We ran HSE06 on a silicon vacancy close to the interface between a SiO₂ overlayer and 4H-SiC(11-20) (0.7 Å into 4H-SiC from interface 2, site bonded to 3 C + 1 O) (remark: one site in one model; a metastable level; the defect moves or rebonds away from this site; includes a wider rearrangement of the stack; its rebonding leaves an atom further out short of a bond; a broken-symmetry spin state; this method missed its lab check) and found that its Fermi level above the 4H-SiC VBM at which charge states +1 and 0 have equal formation energy is 2.94 eV, its energy of the 4H-SiC CBM above the +1/0 transition level is 0.20 eV, its ε(+1/0) − E_VBM, a-SiO₂ is 5.04 eV, its (+1/0) charge transition level below the CBM of amorphous SiO₂ is 2.43 eV, its Fermi level above the 4H-SiC VBM at which charge states 0 and -1 have equal formation energy is 1.68 eV and its energy of the 4H-SiC CBM above the 0/-1 transition level is 1.46 eV.